Simulation summary

HSE06 on r2SCAN geometries run on amorphous In-Ga mixed oxide with a molar In-to-Ga ratio of 1:2, In atom (bonded to 6 O; 3.88 Å from the defect) at an O vacancy (charge +2; the missing O was bonded to 1 In and 2 Ga; nearest metals Ga at 2.1 Å, In at 2.1 Å, Ga at 2.2 Å, Ga at 2.6 Å and Ga at 3.4 Å) (remark: such values missed their lab check, which had only other elements; a learned potential made the glass) finished: ¹¹⁵In C_Q = 110 MHz
r2SCAN meta-GGA run on cubic Sc2O3 [Ia-3], complex formed by substitutional N on the O site and substitutional Mg on the Sc site, energetically preferred configuration in each charge state (remark: not checked against measurements) finished: relaxation volume (charge state +1, electron reservoir at the VBM) = 1.4 Å3, relaxation volume in charge state +1 with the Fermi level at the conduction band minimum = 2.7 Å3
r2SCAN+rVV10 run on sulfur vacancy with an added fluorine atom near the interface of amorphous SiO2 deposited on monolayer MoS2, 1.5 Å inside the MoS2 monolayer, measured from interface 1 (remark: one site in one model; not checked against measurements) finished: passivation reaction energy (negative = exothermic) with F2 molecules as the reservoir, EF at mid-gap of monolayer MoS2 = -3.72 eV, passivation reaction energy (negative if exothermic) from HF, releasing 1/2 H2 (Fermi level at mid-gap of monolayer MoS2) = -0.91 eV
r2SCAN with HSE06 band edges run on ZrSiO4 [I41/amd], Ta on Si's site (remark: a further charge may be stable; this method missed its lab check) finished: upper limit of the stable charge-state range = 1 e
rev-vdW-DF2 run on pristine Al(111), band of the bend of CH bonded to two C and Ru (mixed with the C-C stretch of CH bonded to two C and Ru; the 4th highest in wavenumber of 6 such; 2 modes per cell) at the reacting site after the step RuCp2 → Ru(C5H5)* + C5H5*, A_cell = 1.1 nm² (remark: not checked against measurements; the product may have lower forms) finished: IR intensity per cell with the field normal to the surface = 0.1 km/mol
r2SCAN meta-GGA run on Al3V [I4/mmm], (101)-oriented surface, D022 (TiAl3-type), slab thickness 17.0 Å, relaxation in a 1×1 supercell, split between atomic planes 0.85 Å apart, Al-terminated on each side, taken on one of the two surfaces, Al atom 2.46 Å deep relative to the outermost atom (remark: r2SCAN probably overstates the clean faces' magnetism) finished: outward relaxation relative to the bulk-terminated position = 0.01 Å, in-plane shift Δr∥ from the bulk lattice site = 0.01 Å, Bader charge = 0.00 e, minimum Al-Al distance = 2.651 Å, atomic magnetic moment = 0.00 Bohr magnetons
r2SCAN+rVV10 run on single Rh adatom at a densely packed step edge of Ni(100) (remark: this method missed its lab check on barriers) finished: migration barrier on the upper terrace, by hopping = 0.927 eV, Ed for hopping along the lower side of the step edge = 0.559 eV, step-descent barrier by hopping, from the upper step edge = 1.518 eV, ES barrier for descent by hopping, E_saddle(step) − E_saddle(terrace) = 0.693 eV, Eex for descent of the step (from the upper edge) = 0.823 eV, saddle-point energy for step descent by exchange relative to the terrace-diffusion saddle point = -0.002 eV
RPBE//r2SCAN+rVV10 run on β-Si3N4(0001) (F: 6.0 nm⁻², NH: 6.0 nm⁻²), etch step (*N)2SiF2 + CF4(g) → (*N)SiF3 + *N(CF3) (CF4 breaking the Si-N back bond; once the site has reacted with 1 HF; the site also has a dative bond to *NH2), 1.50 nm² slab model (remark: not checked against measurements) finished: reactant adsorption energy (negative if bound) = 0.18 eV, product energy minus the sum of the isolated reactant energies = 1.58 eV
rev-vdW-DF2 run on elementary step Al(CH3)Cl2* + * → AlCl2* + CH3* on Rh(100) (remark: this method missed its lab check; the saddle is mainly another motion than the bond's breaking) finished: energy barrier for the surface reaction from the adsorbed initial state = 0.06 eV, ETS relative to the gas-phase reactant = -2.27 eV
r2SCAN+rVV10 with HSE06 band edges run on MgZnSe2 [P-4m2], vanadium (V, which isn't a vacancy) on Mg's site, an ordered alloy (remark: less sure for a partly filled d or f shell; the host's gap may be too narrow; this method missed its lab check) finished: (+/0) donor level above the valence band = 1.79 eV, (+/0) donor level below the conduction band = 1.15 eV
HSE06 ΔSCF on r2SCAN+rVV10 geometries run on Si(100)-(2×1) slab with one OH at the same end of every dimer in a row and one H at the opposite end, surface Si atom (bonded to H and 2 Si, and to Br of the adsorbate; 1.6 Å below the adsorbate-free surface's top heavy atom) beside reacted Br2 (split into 2 × Br (on Si)), 0.85 nm⁻² coverage (remark: its lab check passed, but had no case like this; the surface is metastable, as it has a lower form; other products may be lower) finished: Si 2p3/2 BE (vs. E_vac of the adsorbate-free surface, one-point calibration to experiment) = 104.80 eV, Si 2p3/2 chemical shift referenced to the substrate's own Si 2p3/2 line = 1.12 eV
RPBE run on W [Im-3m], ordered alloy with Se substituting for 1 of 16 W atoms, uncharged W15Se ordered cell, symmetry Pm-3m, pulled along [100] under uniaxial stress finished: tensile Cauchy stress σ at a strain of 1% = 3.17 GPa, tensile Cauchy stress σ at a strain of 2.5% = 7.51 GPa, tensile Cauchy stress σ at a strain of 5% = 13.5 GPa, tensile Cauchy stress σ at a strain of 7.5% = 18.0 GPa, tensile Cauchy stress σ at a strain of 10% = 21.0 GPa, tensile Cauchy stress σ at a strain of 12.5% = 22.6 GPa
DFT (PBEsol) run on W substituting for Cu at the coincidence interface of Al-terminated θ-CuAl2(001) with TiN(001), one solute atom per 0.72 nm², matched at 1:4 surface cells, rotated by 0°, TiN strained by 0.3% and 0.3% (remark: the same calculation in r2SCAN missed its lab check; an idealized interface, with no sites tried inside the TiN; may depend strongly on the coverage) finished: Rice-Wang embrittlement energy per solute atom, signed negative for embrittlers and positive for cohesion enhancers, solute ending up on the CuAl2 fracture surface = 0.58 eV
HSE06 hybrid DFT run on wurtzite AlN [P63mc], interstitial N next to interstitial N, charge -1, spin 1/2, about C1 symmetry, nucleus: Al with 5 N at 1.93 to 2.04 Å, 2.04 Å from the atom with the most spin (remark: the isotropic part lacks core polarization) finished: smallest-magnitude principal value of the ²⁷Al hyperfine tensor = -0.53 MHz, aluminum-27 A-tensor principal value ranked second by magnitude = -11.8 MHz, principal ²⁷Al hyperfine coupling of largest magnitude = -12.1 MHz
HSE06 on r2SCAN+rVV10 geometries run on rock salt GaN with Be on 16.7% of the cation sites and Ge on 16.7% of the cation sites, stress-free, one quasi-random Ga32Be8Ge8N48 cell (remark: the same calculation in r2SCAN+rVV10 missed its lab check) finished: ΔE relative to wurtzite = 913.6 meV per formula unit
r2SCAN meta-GGA run on wurtzite GaN [P6_3mc], complex formed by substitutional P on the N site and substitutional Be on the Ga site, charge 0, Cs symmetry, local vibrational mode: the 5th highest of 6, in a phonon gap finished: proportion of the vibrational mode's kinetic energy localised on the beryllium of the defect = 0.26, fraction of the mode's kinetic energy on an N atom 1.74 Å from the defect's Be (larger fraction of 2 such atoms) = 0.17, kinetic energy distribution (KED) fraction for the more weakly contributing of 2 N atoms located 1.74 Å from the defect Be = 0.17, mode KE fraction on one P (2.22 Å from defect Be) = 0.12, mode kinetic energy fraction on N at 1.73 Å from the defect's Be = 0.02, kinetic energy fraction of the mode localized on a Ga atom near the defect = 0.02
optB86b-vdW on r2SCAN geometries run on PtAl2 [Fm-3m], Mo on Pt's site (remark: not checked against measurements) finished: Mo impurity formation energy, referenced to bulk Mo and bulk Pt = 4.32 eV
r2SCAN meta-GGA run on zinc-blende GaAs [F-43m], complex formed by a vacant As site and substitutional Si on the As site, total magnetic moment 0 μB for q = 0 and 1 μB for q = -1 (remark: one charge is never the lowest (negative U); this method missed its lab check) finished: (0/−) acceptor level above the valence band = 0.83 eV, (0/−) acceptor level below the conduction band = 0.12 eV
RPBE on r2SCAN geometries run on Be-for-Ta substitution in amorphous Ta4N5, mean value over the sites sampled (remark: not checked against measurements; a learned potential made the glass; some hops don't start from their lowest state; only 2 sites gave a value; sites were chosen for an easy hop of the host's atom) finished: migration barrier into a neighboring Ta vacancy = 0.30 eV
RPBE run on Sb atom migration along the coincidence-matched Rh(111)/TiN(111) heterointerface with Ti-terminated TiN, periodic interface cell with 16:13 surface cells, 13.9° between the lattices, TiN strain -0.4% × -0.4% (remark: the same calculation in r2SCAN missed its lab check; an idealized interface) finished: segregation energy, E_seg, with respect to the most stable bulk site in Rh (negative for attraction) = -0.24 eV
r2SCAN on r2SCAN+rVV10 geometries run on (101)-oriented α-cristobalite SiO2 with surface concentrations of 2.4 × 10¹⁴ OSi(CH3)3/cm² and 2.4 × 10¹⁴ OH/cm², C atom (in a molecule with no bond to the surface; bonded to 3 H and C; C-C 1.54 Å; one of 5 alike) of intact adsorbed 2,2,6,6-tetramethyl-3,5-heptanedione (enol), 0.61 nm⁻² coverage (remark: one of several forms of this termination) finished: ground-state Bader charge of C = 0.03 e, net Bader charge of the core-ionized carbon atom, core-hole charge included = -1.08 e, ΔN_Bader of the adsorbate (core-hole state minus ground state, overestimates charge transfer) = 0.05, highest minus lowest initial-state C 1s core-level shift (CLS) among like atoms = 0.23 eV
HSE06 hybrid DFT run on V_Ge close to the interface between pseudomorphic Ge and Si(001), 5.1 Å into the Ge from interface 1, Ge coordination 4 (remark: one site in one model; this method missed its lab check) finished: vertical charge transition level above the Ge VBM (charge 0 → -1) = 0.18 eV, Franck-Condon shift in the final state of the 0 → -1 charge transition = 0.11 eV, vertical charge transition level above the Ge VBM (charge -1 → 0) = -0.04 eV, Franck-Condon shift in the final state of the -1 → 0 charge transition = 0.11 eV, ΔQ (0/-1) = 3.1 amu^½ Å
r2SCAN+rVV10 run on hydrogen-terminated (001) surface of GaP with 2×2 periodicity, reaction Zn(C2H5)2(g) + H* → ZnC2H5* + C2H6(g) (exchange with a surface group; the molecule's C atom bonds to the surface group's H atom, and the rest of the molecule stays on the surface) at a surface P atom, every dimer carrying one H, 1.18 nm² lateral cell (remark: not checked against measurements) finished: reactant adsorption energy (negative if bound) = -0.71 eV, reaction energy after byproduct desorption, relative to the separated reactants = -1.32 eV, energy of reaction with all products still adsorbed, relative to the isolated reactants = -1.59 eV, gaseous product desorption energy = 0.27 eV
r2SCAN meta-GGA run on RuSi [Pm-3m], compression ∥ [111], all other σij = 0 finished: lowest phonon frequency at 8% compressive strain (small-supercell wavevectors, translational modes excluded, negative if imaginary) = 3.68 THz, lowest phonon frequency at 10% compressive strain (small-supercell wavevectors, translational modes excluded, negative if imaginary) = 2.76 THz
DD-PBE0 on HSE06 geometries run on beta-Ga2O3 [C2/m], Re on Ga's site, charge +1, spin 3/2, on the Ga site with 6 O at a mean 2.00 Å, about Cs symmetry, nucleus: Ga with 6 O at 1.91 to 2.13 Å, 3.11 Å from the atom with the most spin, mean of 2 alike finished: e²qQ/h for ⁶⁹Ga = 10.7 MHz, ∫(ρ↑ − ρ↓) dV over the atom's Voronoi cell = 0.010 electrons
r2SCAN+rVV10 run on bare Ta(110) surface, C atom (bonded to H and 2 C, and to Ta of the surface) of intact adsorbed pyridine, 0.81 nm⁻² coverage finished: r(C-H) = 1.08 Å, lower end of the C–C bond-length range = 1.43 Å, C-C bond length (max) = 1.45 Å, C–Ta bond length to the surface = 2.32 Å, height relative to the topmost heavy atom of the surface before adsorption = 2.3 Å
r2SCAN meta-GGA run on amorphous In-Zn mixed oxide with a molar In-to-Zn ratio of 1:5, O atom (bonded to 4 Zn at 1.94 to 2.00 Å), quenched sample no. 6, free of defects (remark: such values missed their lab check; a learned potential made the glass) finished: nuclear quadrupole coupling constant C_Q of ¹⁷O = 1.49 MHz, asymmetry parameter of the nuclear quadrupole interaction = 0.80
PBEsol ΔSCF on r2SCAN+rVV10 geometries run on pristine In0.5Ga0.5As(110), surface Ga atom (bonded to 3 As, and to O of the adsorbate; 0.6 Å below the adsorbate-free surface's top heavy atom) beside intact adsorbed acetylacetone (enol), 0.69 nm⁻² coverage (remark: its lab check passed, but had no case like this; the alloy is an ordered stand-in; its calibration, in a metal, may not carry over) finished: Ga 2p3/2 BE (vs. E_vac of the adsorbate-free surface, one-point calibration to experiment) = 1121.78 eV
optB88-vdW//rev-vdW-DF2 run on adsorbed AlH(CH3)2 on NiAl(110) (mixed Al/Ni termination, CH2CHCH2 precoverage 3.2 nm⁻²), lateral cell area: 0.94 nm² (remark: the same calculation in rev-vdW-DF2 missed its lab check on clean surfaces) finished: E_ads (negative if bound) = -1.75 eV, change in adsorption energy relative to the clean surface (positive = weaker binding) = -0.02 eV
optB86b-vdW on r2SCAN geometries run on NbC [Fm-3m], vacancy-mediated migration of Y, Nb sublattice, paired with V_Nb, rich limits at the elemental references or the onset of spontaneous vacancy formation, other compounds not considered (remark: the same calculation in r2SCAN missed its lab check; diffusion in real samples may be far faster) finished: activation energy for diffusion including vacancy formation in the niobium-rich limit = 8.56 eV, activation energy for diffusion including vacancy formation in the carbon-rich limit = 8.44 eV
HSE06 on r2SCAN geometries run on amorphous In-Ga-Zn oxide (In:Ga:Zn = 3:1:2), O atom (bonded to 3 In and 1 Zn; 3.24 Å from the defect) at interstitial H (charge +1; as a hydroxyl; nearest metals In at 2.4 Å, In at 2.4 Å, Ga at 2.4 Å, Zn at 2.6 Å and Zn at 3.2 Å) (remark: such values missed their lab check; a learned potential made the glass) finished: nuclear quadrupole coupling constant C_Q of ¹⁷O = -1.72 MHz
DD-PBE0 on HSE06 geometries run on ordered Hf0.5Zr0.5O2 [Pc], complex formed by an O interstitial and substitutional W on the Hf site, polar orthorhombic phase, Hf and Zr in alternate (001) planes, charge -2, spin 1, about C1 symmetry, nucleus: W with 7 O at 1.98 to 2.28 Å, part of the defect and with the most spin (remark: transition-metal guests' couplings missed their lab check; the orbital term is left out, and may be large; the isotropic part lacks core polarization) finished: dipolar hyperfine constant T(¹⁸³W) (A∥ = A_iso + 2T) = 9.26 MHz